DFT results

We ran DFT-r2SCAN on a neutral Zn vacancy defect in Fe2IrZn [Cmmm, #65] (32 atoms per supercell, pure elements as reference) (remark: doubtful: it relaxed to a cell whose proportions differ from the given one's by over 8%) and found that its formation energy E_f is 1.47 eV.
When TiFeIrIn [F-43m, #216] is calculated with DFT-PBEsol, the density of states within about 0.4 eV of the Fermi energy is 0.481 states/eV per atom.